crystal	space group	theory	result
cubic WNiSr₂O₆	Fm-3m, No. 225	DFT (PBE)	magnetic moment 0.20 μB per atom
ZrSi₆C₄Ge₃	R3m, No. 160	MACE-MPA-0 (machine-learned potential)	volume 14.9 Å³ per atom
NiCoIrSi₆	P3m1, No. 156	MACE-MPA-0 (machine-learned potential)	formation energy -0.45 eV per atom
Nb₂TaC₃	Immm, No. 71	DFT-LDA	volume 10.9 Å³ per atom